Simulation summary

A vacancy of O in monoclinic ZrO2 (P21/c) (charge +1, spin 1/2, on the O site with 3 Zr at a mean 2.09 Å, about C1 symmetry, nucleus: Zr with 6 O at 2.05 to 2.17 Å, 4.15 Å from the atom with the most spin) was studied in HSE06 (remark: hardly checked against measurements for such a metal; the orbital term is left out, and may be large; the isotropic part lacks core polarization), where its ⁹¹Zr anisotropic hyperfine coupling constant b (A∥ = a + 2b) equals -8.82 MHz.